crystal; symmetry; case; theory; Fermi contact hyperfine coupling a_iso of ¹⁷O [MHz]; A_dip(¹⁷O) (A∥ = A_iso + 2A_dip) [MHz]; ¹⁷O quadrupolar coupling constant CQ [MHz]; ∫(ρ↑ − ρ↓) dV over the atom's Voronoi cell [electrons]
MgO; Fm-3m, cubic; pair made of substitutional Ga on the Mg site and substitutional Sc on the Mg site, charge -1, spin 1/2, about C2v symmetry, nucleus: O with 5 Mg at 1.96 to 2.15 Å, 3.64 Å from the atom with the most spin, mean of 2 alike; DD-PBE0 on HSE06 geometries; -18.9; -2.61; 1.23; 0.016
HfZrO4; Pc, monoclinic; pair made of substitutional Ti on the Hf site and a H interstitial defect, polar orthorhombic phase, Hf and Zr in alternate (001) planes, charge -2, spin 1/2, about C1 symmetry, nucleus: O with 1 Ti at 2.13 Å, 2 Zr at 2.14 to 2.25 Å and 1 Hf at 2.23 Å, 2.13 Å from the atom with the most spin; PBEsol on HSE06 geometries; 3.37; -1.85; -0.65; 0.017